First-principles data

Q: What does GGA-PBE give for Ga2Al3As5 (I-4m2)?
A: The volume is 24 Å³/atom.